* tetragonal CdPt5 (P4/mmm): PET-OMat-S (machine-learned potential) formation energy -0.10 eV/atom
* orthorhombic GeRu4Si3Sr2 (Amm2): PET-OMat-S (machine-learned potential) formation energy -0.61 eV/atom
* triclinic Bi2K2O5 (P1): r2SCAN formation energy -1.34 eV/atom
* tetragonal Al3As2P (I-4m2): LDA (remark: doubtful: it includes the strain energy of another functional's geometry) formation energy -0.53 eV/atom
* tetragonal PdSrZn3 (I4mm): r2SCAN formation energy -0.40 eV/atom
* monoclinic Au2C2Fe3Mn (Pm): r2SCAN formation energy 0.11 eV/atom
* tetragonal PPd2SiSr (I4mm): PET-OMAD-S (machine-learned potential) formation energy -0.88 eV/atom
* rhombohedral Cd6S7Zn (R3m): LDA formation energy -0.69 eV/atom
* TaRh3Zn2 (P4/mmm): HSE06 formation energy -0.70 eV/atom
* tetragonal CCuMgNi2 (P4/mmm): PET-OMat-S (machine-learned potential) formation energy -0.05 eV/atom
* rhombohedral Ag3AsK3P (R3m): PET-MAD-S 1.6 (machine-learned potential) formation energy -0.43 eV/atom
* tetragonal C3Ta2Ti (I4/mmm): LDA (remark: doubtful: it includes the strain energy of another functional's geometry) formation energy -0.83 eV/atom
* AuCuCl6 (R-3): rev-vdW-DF2 formation energy -0.42 eV/atom
* trigonal Be7CdS5Se3 (P3m1): r2SCAN+SOC formation energy -1.01 eV/atom
* monoclinic AsBIn3P3 (Cm): MS-PBEl (remark: doubtful: it includes the strain energy of another functional's geometry) formation energy -0.02 eV/atom
* In2GaAlSbP3 (Pm): r2SCAN formation energy -0.40 eV/atom
* rhombohedral AlAsBiP (R3m): PBEsol formation energy -0.03 eV/atom
* tetragonal CuIn2 (P4/nmm): vdW-DF-C09 (remark: doubtful: it includes the strain energy of another functional's geometry) formation energy 0.07 eV/atom
* hexagonal AlAu2Hf (P63/mmc): vdW-DF2 formation energy -0.39 eV/atom
* cubic Ca2HgSi (Fm-3m): r2SCAN formation energy -0.53 eV/atom
* hexagonal Al2In3Ti3 (P-62m): HSE06 formation energy -0.24 eV/atom
* tetragonal Li2RaS4Si (I-42m): r2SCAN+D4 formation energy -1.62 eV/atom
* orthorhombic BaNiOS (Cmcm): PBEsol formation energy -1.52 eV/atom
* rhombohedral AlB2LaO6 (R-3): TM formation energy -2.97 eV/atom
* cubic Rh2Sb (Fm-3m): MACE-MPA-0 (machine-learned potential) formation energy -0.34 eV/atom
* orthorhombic CdAl2Se4 (cadmium aluminum selenide) (Cccm): LDA (remark: doubtful: it includes the strain energy of another functional's geometry) formation energy -0.63 eV/atom
* trigonal C3Ta2TiV3 (P3m1): HSE06 formation energy -0.66 eV/atom
* CuNi2InSb (P3m1): MS-PBEl formation energy -0.14 eV/atom
* SrLaAsS (R3m): MACE-MPA-0 (machine-learned potential) formation energy -1.79 eV/atom
* orthorhombic ordered AlAs0.5Sb0.5 (Pmm2): optB86b-vdW (remark: doubtful: it includes the strain energy of another functional's geometry) formation energy -0.30 eV/atom
* TaWV2S8 (P3m1): HSE06+D3(BJ) formation energy -1.13 eV/atom
* Bi2S2Se (Immm): r2SCAN formation energy -0.38 eV/atom